Calculations on the reaction O-H* + SiH2(NEt2)2 → O-SiH2(NEt2)* + HNEt2 (SiH2(NEt2)2 = bis(diethylamino)silane) on amorphous SiO2 with a methylated surface, used as a model of SiOCH, having 2.8 Si-CH3 and 1.4 OH per square nanometer (1.45 nm² cell) with ωB97M-V//r2SCAN+rVV10 (remark: r2SCAN+rVV10 missed its lab check on barriers; a higher saddle may lie on the way; one patch of a glass that a learned potential made; the slab may have a lower form) yield an activation energy E_a referenced to the adsorbed state of 0.42 eV and a TS energy relative to separated reactants of -0.65 eV.
Calculations on the reaction N-[C4H8O]* + Mo(NtBu)2(NMe2)2 → N-Mo(NtBu)2(NMe2)* + [C4H8O]NMe2* (Mo(NtBu)2(NMe2)2 = bis(tert-butylimido)bis(dimethylamido)molybdenum) at a full inhibitor layer of butanal (bound by butanal → C4H8O*; 0.9 per nm²) on a-Si3N4 with an areal density of 4.3 per nm² for NH2 and 4.3 per nm² for NH (1.16 nm² cell) with r2SCAN+rVV10 (remark: not checked against measurements; crowded by its periodic images; from a constrained structure, not a true saddle; its edge-sharing tetrahedra may be unusually reactive; one patch of a glass that a learned potential made; the slab has a lower form) yield an activation energy E_a referenced to the adsorbed state of 5.30 eV.
Calculations on the etch step (*Si)(*SiH)2SiF + HF(g) → (*Si)(*SiH)SiF2 + *SiH2 (HF breaking the Si-Si chain bond) on hydrogen-terminated silicon (110) with one Si-H bond per top-layer atom (1.25 nm² cell) with HSE06-D3(BJ)//r2SCAN+rVV10 with a ωB97M-V cluster correction (remark: r2SCAN+rVV10 missed its lab check on barriers) yield a forward barrier from the adsorbed state of 2.07 eV, a barrier height relative to the separated reactants of 1.80 eV and a reverse activation energy of 2.23 eV.
With HSE06-D3(BJ)//r2SCAN+rVV10, we obtain for the reaction H* + H* → H2(g) (recombinative desorption) at two neighbouring rebonded atoms at a step's foot (Si-H and Ge-H) on otherwise clean Si(001)-2×1 with rebonded SB steps (4.73 nm² cell) (remark: r2SCAN+rVV10 missed its lab check on barriers; a structure isn't fully relaxed; the steps were kept buckled, though a level form with spins is lower in some methods) an activation energy of 1.83 eV and a barrier for the back reaction of the adsorbed products of 0.19 eV.
With r2SCAN+rVV10, we obtain for the etch step *WO2 + *Cl → WO2Cl(g) (the W is an adatom, and takes Cl from the terrace) on W(110) with a terrace Cl density of 0.9 per nm² (1.13 nm² cell) (remark: not checked against measurements; a higher saddle may lie on the way) an activation energy of 0.96 eV and an E_TS − E_products(ads) of 0.27 eV.
With r2SCAN+rVV10, we obtain for the reaction H2(g) + CH3* → H* + CH4(g) (exchange with a surface group; the molecule's H atom bonds to the surface group's C atom, and the rest of the molecule stays on the surface) at a surface Ga atom on otherwise H-terminated GaN(0001) (H on three top atoms in four, a neighbouring Ga bears H, 1.05 nm² cell) (remark: not checked against measurements) an E_a (relative to the adsorbed state) of 0.87 eV, a transition state energy with respect to the isolated reactants of 0.63 eV, a barrier for the back reaction of the adsorbed products of 1.13 eV and an overall energy barrier including desorption (largest rise from any state to a later one) of 0.87 eV.
Calculations on the reaction Si (adatom) + Ga (top layer) → Si (top layer) + Ga (adatom) (an adatom's exchange into the top layer) on clean (110) surface of GaSb (1.58 nm² cell) with r2SCAN+rVV10 (remark: not checked against measurements) yield a reaction barrier starting from an intermediate, E_act of 0.91 eV and a reverse activation energy of 1.47 eV.
Calculations on the etch step *Al + *NH2 + HCl(g) + H2O(g) → *Al-Cl + H2O(g) + NH3(g) (HCl turning NH2 into NH3, with H2O as the proton's relay) on AlN(0001) surface with 3/4 ML NH2 and 1/4 ML NH3 atop the surface Al atoms (1.00 nm² cell) with RPBE//r2SCAN+rVV10 (remark: not checked against measurements; the polar slab has an unscreened field) yield a forward activation barrier from an intermediate state of 1.10 eV, a TS energy relative to separated reactants of 0.19 eV and an E_TS − E_products(ads) of 1.30 eV.
With HSE06-D3(BJ)//r2SCAN+rVV10, we obtain for the reaction Si3H8(g) → SiH(SiH3)2* + H* (dissociative adsorption) at the two atoms of one dimer (bare Ge and bare Ge) on otherwise H-covered Ge(001)-2×1 (2.56 nm² cell) (remark: r2SCAN+rVV10 missed its lab check on barriers) an E_a (relative to the adsorbed state) of 0.63 eV, a transition state energy with respect to the isolated reactants of -0.22 eV, a reverse activation energy of 2.01 eV and an overall activation energy, largest rise from any state to a later one of 0.63 eV.
Calculations on the etch step *RuO + *Cl → RuOCl(g) (the Ru is an adatom, and takes Cl from the terrace) on Ru(0001) with a terrace Cl density of 1.0 per nm² (1.01 nm² cell) with rev-vdW-DF2//r2SCAN+rVV10 (remark: not checked against measurements; a higher saddle may lie on the way) yield an activation energy of 0.43 eV and an E_TS − E_products(ads) of 0.46 eV.
With r2SCAN+rVV10, we obtain for the reaction C3H9OSi* + H2O → C3H10OSi + OH* at a full inhibitor layer of hexamethyldisilazane (bound by SiMe3(NHSiMe3) + H* → SiC3H9* + SiC3H11N; 2.5 per nm²) on amorphous HfO2 surface bearing 6.7 OH groups per nm² (1.19 nm² cell) (remark: this method missed its lab check on layers' densities and losses; one patch of a glass that a learned potential made) an activation energy E_a referenced to the adsorbed state of 1.08 eV, a TS energy relative to separated reactants of 0.07 eV, a reaction energy to the adsorbed products, relative to the separated reactants of -0.19 eV, an overall reaction energy, separated reactants to separated products of 0.47 eV and an energy of desorption of the volatile product of 0.65 eV.